First-principles data

FeAlSi$_{2}$ (space group Cmcm, no. 63)
functional: r2SCAN
theoretical E$_{gap}$: 0.00 eV